DFT results

We ran HISS on B on C's site next to interstitial H in C (Fd-3m) (net spin 1 μB at charge -1 and 0 μB at charge -2) (remark: the pair isn't bound at some charges; such values missed their lab check) and found that its emission width at 0 K (hole capture at charge -2) is 0.30 eV.
We ran r²SCAN with HSE06 band edges on a Pb-on-Ce substitution in ceria (CeO2) (Fm-3m, cubic) and found that its zero phonon line (hole capture at charge -2) is 1.97 eV, its relaxation energy (hole capture at charge -2) is 0.47 eV, its mean phonon energy (hole capture at charge -2) is 47 meV, its lower bound on the Huang Rhys factor (hole capture at charge -2) is 10.0, its classical barrier to nonradiative capture (hole capture at charge -2) is 1.19 eV and its emission width at 300 K (hole capture at charge -2) is 0.41 eV.